W3NbC4 (Cmm2) by hybrid DFT (HSE06) => computed energy band gap 0.0 eV